First-principles data

Q: What does HSE06 give for β-lanthanum pentaborate?
A: The calculated VBM–CBM gap is 7.46 eV.

Q: What does r2SCAN give for La8Cu2Al in C2/m?
A: The Bader volume averaged over La sites is 29.9 Å^3, the Bader volume averaged over Cu sites is 28.8 Å^3 and the Bader volume averaged over Al sites is 36.8 Å^3.

Task: estimate the r2SCAN result for Zr₃Mn₂Pd in P4/mmm, #123.
Answer: CIE L* 78, CIE 1976 a* coordinate -3, CIELAB b* (+ yellow, − blue) 9 and chroma in the CIE L*a*b* colour space 9

Task: estimate the r²SCAN+rVV10 result for Ba₇InBi₂O₂ in I4/mmm, #139.
Answer: density of states at the Fermi energy including spin-orbit interaction 0.16 per eV per atom

Q: What does HSE06 give for Na2MnCl6 in R-3?
A: The maximum absolute site-projected moment within Mn spheres is 3.20 μ_B.

Q: What does r²SCAN+rVV10 give for BaCaSb4 in Pm?
A: The interband imaginary permittivity ε″ at 3 eV is 15 and the interband imaginary permittivity ε″ at 5 eV is 6.9.

Task: estimate the r²SCAN shifted to the HSE06 gap result for Cu₂HfTeSe₂ in C2/m, #12.
Answer: n(589 nm) at 19° from the a axis 3.68, refractive index n along [010] at λ = 589 nm 3.74 and index of refraction at 589 nm for light polarized 12° from the c-axis 4.22

Q: What does r2SCAN give for SrIrPd₂Ga₄ in R-3m, #166?
A: The density of states at the Fermi energy including spin-orbit interaction is 0.46 per eV per atom.

Task: estimate the r2SCAN result for WNi₂Ir in I-4m2, #119.
Answer: 5d-projected local density of states at the Fermi level per eV per tungsten atom 0.70, 3d-projected local density of states at the Fermi level per eV per nickel atom 0.55 and 5d-projected local density of states at the Fermi level per eV per iridium atom 0.41

Task: estimate the r2SCAN result for La₂Pd₃GeSi₄ in P-4m2, #115.
Answer: E_f -0.81 eV atom⁻¹

Task: estimate the r2SCAN result for Rh₂GaSi in P4/mmm, #123.
Answer: shear modulus 45.5 GPa, Young's modulus E 127 GPa, transverse contraction ratio 0.40, crystallographic density D_x 9.49 g cm⁻³, bulk modulus under hydrostatic loading 208 GPa and universal elastic anisotropy index 4.7

Task: estimate the r2SCAN result for LaGaGe2 in P4/mmm.
Answer: ⟨q_Bader⟩(La) 1.34 e, ⟨q_Bader⟩(Ga) -0.19 e and ⟨q_Bader⟩(Ge) -0.58 e

Q: What does r²SCAN + SOC give for Ca3AsCl3 in Pm-3m?
A: The conduction-band spin-splitting coefficient α is 0.00 eV Å.

Q: What does r2SCAN give for YScPdGa in Amm2, #38?
A: The E_f is -0.77 eV atom⁻¹.

Task: estimate the r2SCAN result for Ca₄Pd₂Ga₃ in C2/m, #12.
Answer: product of resistivity and electron mean free path along the least favourable axis 30.2 ×10⁻¹⁶ Ω m²

Q: What does r2SCAN give for Ca₂Pt₄Si₃As in P-4m2, #115?
A: The Fermi-level density of states is 0.42 per eV per atom.